First-principles data

InGaZnO4 in a low-density amorphous state at 5.53 g/cm³, O atom (bonded to 1 In, 1 Ga and 1 Zn; 2.79 Å from the defect) at an O vacancy holding one H (charge +1; as H on metal; the missing O was bonded to 3 In and 1 Ga; nearest metals Ga at 1.9 Å, In at 2.2 Å, In at 2.4 Å, In at 2.6 Å and Zn at 3.3 Å) by LAK on r2SCAN geometries (remark: such values missed their lab check; a learned potential made the glass; includes a lasting rearrangement of the glass; the sign means little, as η is near 1) => electric quadrupole coupling constant C_Q of the O-17 nucleus -4.62 MHz
Σ57 (445)[1-10] symmetric tilt grain boundary in fcc Ir by r²SCAN (remark: not checked against measurements) => work of separation (W_sep) 3.98 J m-2
gas-phase InCl2I fragmenting into InCl2 and atomic iodine by CCSD(T)//ωB97X-D3(BJ) (remark: not checked against measurements) => ΔE_diss(0 K) 2.61 eV
OH-terminated amorphous Ta2O5 (4.7 OH nm⁻²), reaction Ru(tmm)(CO)3 → Ru(tmm)(CO)2* + CO (Ru(tmm)(CO)3 = tricarbonyl(trimethylenemethane)ruthenium) at a full inhibitor layer of butanethiol (bound by BuSH + OH* → C4H9S* + H2O; 3.1 per nm²), less one molecule per cell,, 1.27 nm² supercell, gas pressure 10 Pa by transition-state theory on r2SCAN+rVV10 (remark: not checked against measurements; an unconfirmed saddle; one patch of a glass that a learned potential made; the slab has a lower form; with estimated vibrations) => log10(ν / s⁻¹) of the reaction out of the adsorbed state at 250 °C 12.8, log10 of the surface reaction rate constant relative to the adsorbed state, k in s⁻¹, T = 250 °C -8.5